Simulation summary

Task: estimate the r2SCAN+rVV10 result for the reaction MoO2Cl2 → MoO2Cl* + Cl* at a full inhibitor layer of butanal (bound by butanal → C4H7O* + ½ H2; 5.9 per nm²) on clean molybdenum (110) surface (1.54 nm² cell) (remark: not checked against measurements; from a constrained structure, not a true saddle; the inhibitors move aside, over an unknown barrier).
Answer: transition-state energy relative to the separated reactants 0.93 eV

Q: What does HSE06-D3(BJ)//r2SCAN+rVV10 give for the reaction [C2H3O2]H* + Ru(EtCp)2 → [C2H3O2]Ru(EtCp)* + EtCpH (Ru(EtCp)2 = bis(ethylcyclopentadienyl)ruthenium) at a full inhibitor layer of acetic acid (bound by AcOH + OH* → C2H3O2* + H2O; 3.9 per nm²) on a-Ta2O5 (4.7 OH/nm²) (1.27 nm² cell) (remark: not checked against measurements; one patch of a glass that a learned potential made; the reference layer relaxed to a lower form; the slab has a lower form)?
A: The transition-state energy relative to the separated reactants is 0.84 eV, the energy barrier with respect to the adsorbed state is 1.75 eV, the reaction energy before product desorption, relative to the separated reactants is 0.37 eV and the reaction energy including product desorption, relative to the separated reactants is 1.07 eV.

Q: What does r2SCAN+rVV10 give for the reaction MoO2Cl2 → MoO2Cl* + Cl* at a full inhibitor layer of benzenethiol (bound by PhSH → C6H5S* + ½ H2; 2.8 per nm²) on clean TiN(100) (1.78 nm² cell) (remark: not checked against measurements; from a constrained structure, not a true saddle; the inhibitors move aside, over an unknown barrier)?
A: The transition-state energy relative to the separated reactants is -2.41 eV and the ΔE_TS, inhibited minus uninhibited surface, each at its best site is 1.54 eV.

Task: estimate the optB88-vdW//r2SCAN+rVV10 result for the reaction Hf(NMe2)4 → Hf(NMe2)3* + NMe2* (Hf(NMe2)4 = tetrakis(dimethylamido)hafnium) at a full inhibitor layer of 1,3-dimethylimidazol-2-ylidene (bound by IMe → C5H7N2* + ½ H2; 3.4 per nm²) on bare W(110) (1.48 nm² cell) (remark: not checked against measurements).
Answer: transition-state energy relative to the separated reactants 1.95 eV, energy barrier with respect to the adsorbed state 2.83 eV, ΔE_TS, inhibited minus uninhibited surface, each at its best site 4.92 eV and reaction energy before product desorption, relative to the separated reactants 1.54 eV

Task: estimate the rev-vdW-DF2//r2SCAN+rVV10 result for the reaction RuO4 → RuO3* + O* at a full inhibitor layer of (dimethylamino)dimethyl(octyl)silane (bound by SiMe2(nOct)(NMe2) → SiC12H28N* + ½ H2; 1.3 per nm²), less one molecule per cell, on clean copper (111) surface (1.48 nm² cell) (remark: not checked against measurements; its electronic state is in doubt).
Answer: transition-state energy relative to the separated reactants -2.12 eV, energy barrier with respect to the adsorbed state 0.77 eV and ΔE_TS, inhibited minus uninhibited surface, each at its best site -0.32 eV

Task: estimate the rev-vdW-DF2//r2SCAN+rVV10 result for the reaction [C5H7O2]* + Mo(PhEt)2 → [C5H7O2]Mo(PhEt)* + PhEt (Mo(PhEt)2 = bis(ethylbenzene)molybdenum) at a full inhibitor layer of acetylacetone (enol) (bound by Hacac + OH* → C5H7O2* + H2O; 3.6 per nm²) on a-Al2O3 (7.2 OH/nm²) (1.11 nm² cell) (remark: not checked against measurements; from a constrained structure, not a true saddle; one patch of a glass that a learned potential made; the slab has a lower form; the top may be a constrained point on the way into the layer; the true top may be higher).
Answer: transition-state energy relative to the separated reactants 1.75 eV

Task: estimate the HSE06-D3(BJ)//r2SCAN+rVV10 result for the reaction O-[C4H12NSi]* + TiCl4 → O-TiCl3* + [C4H12NSi]Cl at a full inhibitor layer of bis(dimethylamino)dimethylsilane (bound by SiMe2(NMe2)2 + H* → SiC4H12N* + C2H7N; 2.1 per nm²) on a-SiO2 (4.1 OH/nm²) (1.45 nm² cell) (remark: not checked against measurements; one patch of a glass that a learned potential made; the slab has a lower form).
Answer: transition-state energy relative to the separated reactants 1.03 eV, energy barrier with respect to the adsorbed state 1.68 eV, reaction energy before product desorption, relative to the separated reactants 0.14 eV and reaction energy including product desorption, relative to the separated reactants 0.02 eV

Q: What does r2SCAN+rVV10 give for the reaction Si-O + H2O → Si-OH + H-O of one molecule with one Si-O bond in amorphous phase of HfSiO4 (mean over 3 typical bonds) (remark: barely checked against measurements; a learned potential made the glass; probably about 0.2 eV too low, to judge by coupled cluster on molecules; the search is unsure in glasses with a metal; at some sites the attacked bond doesn't fully break)?
A: The TS energy (relative to the isolated molecule and bare glass) is 1.31 eV.

Task: estimate the r2SCAN+rVV10 result for the reaction O-[C3H9Si]* + MoCl5 → O-MoCl4* + [C3H9Si]Cl at a full inhibitor layer of (dimethylamino)trimethylsilane (bound by SiMe3(NMe2) + H* → SiC3H9* + C2H7N; 2.0 per nm²), less one molecule per cell, on β-Si3N4(0001) with 6.0 OH and 6.0 NH per nm² (1.50 nm² cell) (remark: not checked against measurements; an unconfirmed saddle; the slab has a lower form).
Answer: transition-state energy relative to the separated reactants 1.88 eV and energy barrier with respect to the adsorbed state 3.24 eV

Q: What does optB88-vdW//r2SCAN+rVV10 give for the reaction O-H* + MoO2Cl2 → O-MoO2Cl* + HCl at a full inhibitor layer of aniline (bound by aniline + OH* → C6H6N* + H2O; 4.2 per nm²), less one molecule per cell, on amorphous HfO2 with 6.7 OH per nm² (1.19 nm² cell) (remark: not checked against measurements; a higher saddle may lie on the way; one patch of a glass that a learned potential made)?
A: The transition-state energy relative to the separated reactants is -0.09 eV, the energy barrier with respect to the adsorbed state is 1.05 eV and the ΔE_TS, inhibited minus uninhibited surface, each at its best site is 0.87 eV.

Task: estimate the optB88-vdW//r2SCAN+rVV10 result for the reaction Hf(NMe2)4 → Hf(NMe2)3* + NMe2* (Hf(NMe2)4 = tetrakis(dimethylamido)hafnium) at a full inhibitor layer of CF3COOH (bound by CF3COOH → C2O2F3* + ½ H2; 6.3 per nm²), less one molecule per cell, on clean ruthenium (0001) surface (1.57 nm² cell) (remark: not checked against measurements; the inhibitors move aside, over an unknown barrier).
Answer: transition-state energy relative to the separated reactants 1.01 eV, ΔE_TS, inhibited minus uninhibited surface, each at its best site 3.57 eV and reaction energy before product desorption, relative to the separated reactants -0.70 eV

Task: estimate the rev-vdW-DF2 on r2SCAN+rVV10 geometries result for the reaction Si-O + H2 → Si-H + H-O of one molecule with one Si-O bond in FSG (SiOF) with 7 at.% F (modeled as Si36F8O68) (at one 1.62 Å bond picked as typical, with the attacked Si bonded to 4 O, and the leaving O to 2 Si at an angle of 128° to the bond) (remark: barely checked against measurements; the glass is a bond-switching model; probably about 0.2 eV too low, to judge by coupled cluster on molecules; a higher saddle may lie on the way).
Answer: TS energy (relative to the isolated molecule and bare glass) 2.57 eV and transition-state energy above the molecule's lowest state beside the bond 2.71 eV